Calculations on Na2FeCdAs2 (space group P-4m2, tetragonal) (ferromagnetic (100) planes stacked antiferromagnetically) with DFT (PBE) (remark: doubtful) yield a density of states within about 0.4 eV of the Fermi level of 0.628 states/eV per atom.
With PBE+D3(BJ), we obtain for TaWMo2Se8 (space group P3m1, trigonal) (+2% biaxial strain parallel to (0001)) a density of states within about 0.4 eV of the Fermi level of 0.196 states/eV per atom, an energy relative to the unstrained cell of 10.44 meV/atom and a mean in-plane stress, positive in tension of 4.111 GPa.